DFT results

With ωB97M-V/SMD//B3LYP-D4, we obtain for the aqueous cleavage of the Si-Si bond of SiH₃-SiH₃ (a cluster model of silicon) by F⁻ (6 further explicit waters, etchant at 1 mol/L, an alternative to the lowest path found, direct path with no adduct) (remark: this method missed its lab check; rough, as a constrained structure stands in for a saddle) a Gibbs energy barrier at 25 °C (largest rise from the reactants or any minimum reached first) of 100.2 kJ/mol.
Calculations on Ca on Al's site next to Ga on Al's site in alpha-Al2O3 (space group R-3c) (charge 0, spin 1/2, about C1 symmetry, nucleus: O with 3 Al at 1.87 to 2.00 Å, with the most spin) with r2SCAN on HSE06 geometries yield a quadrupole coupling eQVzz/h of ¹⁷O of -7.88 MHz and a net spin on the atom (in its Voronoi cell) of 0.491 electrons.
With RPBE, we obtain for a single Bi adatom on uncoated TaC(100) (unreacted with the surface) (remark: the same calculation in r2SCAN+rVV10 missed its lab check) a binding energy against the free atom (positive if bound) of 2.27 eV.
Calculations on a Te substitutional complexed with a Ge substitutional in Si (elemental silicon) (net spin 1 μB at charge +1 and 0 μB at charge 0) with HSE06 (remark: depends on the cell's size; such values missed their lab check) yield an emission width at 0 K (electron capture at charge +1) of 0.05 eV and an emission width at 0 K (hole capture at charge 0) of 0.05 eV.
Calculations on GaAlAs₂:Si (P-4m2, [Si] = 6.8×10²⁰ cm⁻³, 6.25% of Al sites) (ordered alloy, periodic array of neutral dopants, at the undoped r2SCAN lattice, no spin-orbit coupling) with r²SCAN (remark: not checked against measurements; the sampled k-points may miss some valleys) yield a Fermi level above the conduction band edge of 0.423 eV.
With ωB97M-V/SMD//B3LYP-D4, we obtain for the WO₃ cluster model WO₂(OH)-OWO₂OH in the intermediate state of its W–O bond-breaking reaction with NH₃ in water (3 further explicit waters, etchant at 1 mol/L, a path on which the metal first binds the new group; at this point: with the bond whole and a new group other than water on the metal) a W-O Wiberg bond order (bond to the leaving group) of 0.76.
With PBEsol, we obtain for the band of the O-H stretch of hydrogen-bonded OH bonded to Si (2 modes per cell) at the reacting site before the step Hf-O-H* + GaMe3 → Hf-O-GaMe2* + CH4 (earlier: HfCl4 binds at O-H and loses Cl as HCl, then H2O replaces the grafted group's Cl with OH, releasing HCl (three times)) on Q³ α-cristobalite SiO₂(101) surface (4.9 SiOH nm⁻²) (1.6 nm² cell) (remark: not checked against measurements) an infrared intensity (per cell, field normal to the surface) of 530 km/mol.
Calculations on cleavage on the (100) plane of BaSnO₃ (barium tin oxide) (space group Pm3̄m) (cubic perovskite structure, cut between atomic planes 2.07 Å apart, with Ba and O outermost on one side and Sn and O on the other) with r²SCAN (remark: may depend on the slab's thickness) yield a rigid separation energy (rigidly separated, far apart) of 2.501 J/m².
With ωB97M-V//ωB97X-D3(BJ), we obtain for the gas-phase dissociation SiCl3(hfac)⁻ → SiCl3⁻ + hfac (hfac: hexafluoroacetylacetonato) (remark: not checked against measurements) a dissociation energy at 0 K of 4.09 eV.
With TASK, we obtain for the V_PH complex close to the Al₂O₃/InP(001) (In-terminated) interface (2.0 Å into the InP from interface 1, the upper cation-terminated (001) face of InP against Al2O3) (remark: one site in one model; includes a wider rearrangement of the stack; its depth differs with its charge; the same calculation in HSE06 missed its lab check) a transition level above valence band of InP (0/-1) of 1.37 eV and a transition level above valence band of InP (-1/-2) of 1.64 eV.
Calculations on Mg on Si's site next to a vacancy of C in 4H-SiC (space group P63mc) (4H polytype, charge -2, Cs symmetry, local vibrational mode: the 2nd highest of 3, mostly of atoms other than the defect's Mg, in a phonon gap) with HSE06 at r2SCAN's lattice (remark: its lab check passed, but had no case like this) yield a harmonic wavenumber of 690 cm-1.
With r2SCAN molecular dynamics, we obtain for the recoil ejection of GeF from the surface of initially bare Ge(100), with buckled dimers (p(2×2)), then modified (added F: 9.4 per nm²) (kick along the outward normal to the group GeF as a whole, which has 2 Ge-Ge and 2 Ge-F bonds to the surface and whose Ge lies 1.73 Å below the highest atom, 1.28 nm² cell at 0 K, one trajectory after a recoil of 5.927 eV) a gain in potential energy (at 15.57 fs) of 0.97 eV, a gain in potential energy (at 32.73 fs) of 2.36 eV, a gain in potential energy (at 52.3 fs) of 2.96 eV, a gain in potential energy (at 75.19 fs) of 3.13 eV, a gain in potential energy (at 98.07 fs) of 3.47 eV and a gain in potential energy (at 120.95 fs) of 3.70 eV.
With rev-vdW-DF2, we obtain for SiH₂I₂ on Si-terminated NbSi₂(101̄2) with 13.7 preadsorbed Si atoms per nm² (1.53 nm² cell) (remark: this method missed its lab check on clean surfaces; an adsorbate has partly split; an adsorbed state may be short-lived; it may split as it lands; the layer has a lower arrangement that the search missed; it binds differently on the clean surface) a change in adsorption energy from the clean surface (positive if weaker) of 0.91 eV.
Calculations on H2 adsorbed on Al-terminated γ-TiAl(110) precovered with 17.5 Al per nm² (1.37 nm² cell) with rev-vdW-DF2 (remark: this method missed its lab check on clean surfaces; an adsorbed state may be short-lived) yield an adsorption energy (negative if bound) of -0.04 eV and a change in adsorption energy from the clean surface (positive if weaker) of 0.01 eV.
Calculations on an ordered alloy with N on 1 of 8 P sites in InP (indium(III) phosphide) (space group F4̄3m) (neutral In8P7N cell of symmetry F-43m, in tension along [111], other stresses relaxed) with RPBE yield a true tensile stress (at 1% tensile strain) of 0.98 GPa, a true tensile stress (at 2.5% tensile strain) of 2.42 GPa, a true tensile stress (at 5% tensile strain) of 4.64 GPa, a true tensile stress (at 6.2% tensile strain) of 5.62 GPa, a true tensile stress (at 7.5% tensile strain) of 6.49 GPa and a true tensile stress (at 8.1% tensile strain) of 6.66 GPa.
With HSE06, we obtain for a Ga antisite on the As site complexed with a Ga antisite on the As site in GaAs (gallium(III) arsenide) (charge -1, spin 1/2, about C1 symmetry, nucleus: Ga with 4 As at 2.44 to 2.46 Å, 6.13 Å from the atom with the most spin) (remark: sensitive to the k-mesh; the isotropic part lacks core polarization) a principal ⁶⁹Ga hyperfine value (smallest in size) of 37.8 MHz, a principal ⁶⁹Ga hyperfine value (middle in size) of 38.9 MHz and a principal ⁶⁹Ga hyperfine value (largest in size) of 68.4 MHz.